First-principles data

NbIrTiAl [F-43m] was studied in MS2 (remark: not the ground state), where its E_form equals -0.47 eV atom⁻¹.
Zr4O [Pm-3m] was studied in MACE-MPA-0 (machine-learned potential), where its E_form equals -1.13 eV atom⁻¹.
ordered Ge0.375Si0.625 [R3m] was studied in r2SCAN+rVV10 (remark: doubtful: it includes the strain energy of another functional's geometry), where its E_form equals 0.01 eV atom⁻¹.
Within optB86b-vdW, ordered W0.5Mo0.5Ge0.25Si1.75 [P4mm] is found to have an E_form of -0.34 eV atom⁻¹.
Within rVV10, Rh5Zn [P4/mmm] is found to have an E_form of -0.08 eV atom⁻¹.
FeIn [Pm-3m] was studied in SevenNet-0 (machine-learned potential), where its E_form equals 0.34 eV atom⁻¹.
Pt4ZrS5Se5 [P3m1] was studied in r2SCAN+D3(BJ), where its E_form equals -0.72 eV atom⁻¹.
ReTiB2 [Amm2] was studied in r²SCAN, where its E_form equals -0.77 eV atom⁻¹.
Within vdW-DF3-opt2, Ge3Ga3Sb3SeS2 [P31m] is found to have an E_form of -0.24 eV atom⁻¹.
NbMo3S2Se6 [P3m1] was studied in r2SCAN+D3(BJ)+SOC, where its E_form equals -0.86 eV atom⁻¹.
CsRbWF6 [P3m1] was studied in LDA (remark: doubtful: it includes the strain energy of another functional's geometry), where its E_form equals -2.75 eV atom⁻¹.
Pt2IrSi3 [P4/mmm] was studied in LDA, where its E_form equals -0.28 eV atom⁻¹.
LiAg3TiSe4 [P-43m] was studied in SevenNet-0+D3(BJ) (machine-learned potential), where its E_form equals -0.54 eV atom⁻¹.
Zn4SSe2Te [Pmm2] was studied in optB86b-vdW (remark: doubtful: it includes the strain energy of another functional's geometry), where its E_form equals -0.64 eV atom⁻¹.
Within GGA-PBEsol, chalcopyrite AgInS2 is found to have an E_form of -0.43 eV atom⁻¹.
Within PET-OMat-S (machine-learned potential), ordered Al0.5In1.5SbBi [Fmm2] is found to have an E_form of -0.03 eV atom⁻¹.
Rb2HfIBr5 [I4mm] was studied in LDA (remark: doubtful: it includes the strain energy of another functional's geometry), where its E_form equals -1.84 eV atom⁻¹.
Within GGA-PBEsol, LiTiNO [Pmmn] is found to have an E_form of -2.15 eV atom⁻¹.
Within GGA-PBEsol, Yb4Sb2O [I4/mmm] (remark: doubtful) is found to have an E_form of -1.61 eV atom⁻¹.
Within HSE, ZrScRh10 [C2/m] is found to have an E_form of -0.51 eV atom⁻¹.
Within HSE, Ta2RhRu [P4/mmm] is found to have an E_form of -0.50 eV atom⁻¹.
Experimentally, P4S2 (phase not stated) has a formation enthalpy of -104 kJ/mol (298 K). Within BEEF-vdW, P2S [P21/m] is found to have an E_form of -0.05 eV atom⁻¹.
Within r²SCAN, MgAu3B [Amm2] is found to have an E_form of 0.08 eV atom⁻¹.
Within GGA-PBEsol, Cd2MgBeS2Se2 [Pm] is found to have an E_form of -0.81 eV atom⁻¹.
Within LDA, IrPt3 [I4/mmm] (remark: doubtful: it includes the strain energy of another functional's geometry) is found to have an E_form of 0.09 eV atom⁻¹.
Within GGA-PBEsol, TaVCN [Imm2] is found to have an E_form of -0.74 eV atom⁻¹.
Within PET-MAD-S 1.6 (machine-learned potential), TiTaAl [P63/mmc] is found to have an E_form of -0.33 eV atom⁻¹.
TiPt2Ag [I4/mmm] was studied in PET-OMat-S (machine-learned potential), where its E_form equals -0.62 eV atom⁻¹.
ordered KIn0.5Ga0.5H2 [Amm2] was studied in MACE-MPA-0 (machine-learned potential), where its E_form equals -0.21 eV atom⁻¹.
ordered BaSrTiSe2.5S1.5 [P1] was studied in WC (remark: doubtful: it includes the strain energy of another functional's geometry), where its E_form equals -1.72 eV atom⁻¹.
Within LDA, Al3SeS [P2/m] is found to have an E_form of -0.44 eV atom⁻¹.
Within GGA-PBEsol, ordered Ba0.5Ca0.5As [P-6m2] is found to have an E_form of -1.08 eV atom⁻¹.